| formula | space group | system | method | remark | result |
|---|---|---|---|---|---|
| tetragonal HfAl₃ | I4/mmm, no. 139 | Hf_Al–V_Al defect complex, D022 structure | r2SCAN + transition-state theory with r2SCAN vibrations | this method missed its lab check on diffusion in compounds; its lowest form is Hf vacancy plus 2 × Hf on Al's site | log10 of the defect's own diffusion coefficient in cm²/s at 300 °C (in the basal plane) -17.9 |
| amorphous 1:1:2 indium-gallium-zinc oxide | - | In atom (bonded to 6 O; 3.99 Å from the defect) at an O vacancy (charge 0; the missing O was bonded to 1 Ga and 3 Zn; nearest metals Ga at 1.4 Å, Zn at 1.7 Å, Zn at 2.0 Å, Zn at 2.2 Å and In at 2.9 Å) | LAK on r2SCAN geometries | such values missed their lab check, which had only other elements; a learned potential made the glass | quadrupole coupling C_Q of ¹¹⁵In -125 MHz |
| Al | Fm-3m | F migration by the interstitial mechanism, at the highest saddle for diffusion in three dimensions, F next to 2 Al | r2SCAN | - | vibrational energy ħω of F in the fixed host (lower of two modes across the path) 20 meV; vibrational energy ħω of F in the fixed host (higher of two modes across the path) 62 meV |
| GaN in the P63mc structure containing 9.2×10²⁰ tellurium impurities per cubic centimeter on 2.08% of the nitrogen lattice positions | - | periodic array of neutral dopants, at the undoped r2SCAN lattice, no spin-orbit coupling | r2SCAN | the same calculation in HSE06 missed its lab check | calculated change in the band gap (undoped host with as many electrons in jellium) -0.017 eV; rise of the absorption edge (undoped host with as many electrons in jellium) 1.316 eV; optical effective mass (undoped host with as many electrons in jellium) 0.419 m_e; unscreened plasma energy (undoped host with as many electrons in jellium) 1.73 eV |
| monoclinic ordered Sc₀.₁₂₅Al₀.₈₇₅N | Cm, no. 8 | point defect Ta_Sc, an ordered alloy | DD-RSH-CAM | - | zero phonon line (hole capture at charge +1) 4.15 eV; relaxation energy (hole capture at charge +1) 0.89 eV; mean phonon energy (hole capture at charge +1) 88 meV; lower bound on the Huang Rhys factor (hole capture at charge +1) 10.1; classical barrier to nonradiative capture (hole capture at charge +1) 3.01 eV; emission peak if radiative (hole capture at charge +1) 3.27 eV |
| C₂H₄* on Si-terminated t-WSi₂(112) | - | - | rev-vdW-DF2 | this method missed its lab check | adsorption energy (negative if bound) -1.39 eV; formation energy (against CH4(g) and H2(g)) 0.96 eV |
| reaction Rh(cod)(Cp)* + O* → Rh(cyclo[CCHCHCHCH])(cod)* + OH* on Rh(111) precovered with 5.1 O per nm² | - | 1.57 nm² cell, cod: 1,5-cyclooctadiene | r2SCAN+rVV10//rev-vdW-DF2 | the same calculation in rev-vdW-DF2 missed its lab check on clean surfaces' barriers; the barrier may be too high, as the path starts above the reactants' lowest state; a lower path, on which other bonds change too, may exist; the slab's lower magnetic state isn't used; the clean surface's cell may differ in width | energy of the transition state less that on the clean surface, both relative to the gas 0.86 eV |
| ZrN | Fm-3m | Si migration by the interstitial mechanism | r2SCAN | not checked against measurements; a lower path may be missing | migration barrier (in all three dimensions) 3.00 eV; solution energy at the highest saddle (against bulk Si) 10.06 eV; migration barrier as a true interstitial, never resting on a host atom's site 1.38 eV |